## AgCuNiSn (101̄0) surface (space group No. 166), 3.8 Å thick film
HISS results
density of states N(E) averaged over approximately EF ± 0.2 eV: 0.296 states/eV per atom

## VCo2Pt (space group P4/mmm), Cu substituting for Co, 1 in 16
DFT (r2SCAN) results
remark: doubtful
substitution energy E_sub: 0.42 eV

## V3Ag2 (space group I4/mmm), (110) surface, 6.4 Å film
hybrid DFT (HSE06) results
work function Φ: 4.29 eV

## Pd₃PtNi₆ (space group No. 6)
MACE-MPA-0 (machine-learned potential) results
V/N: 12.9 Å3/atom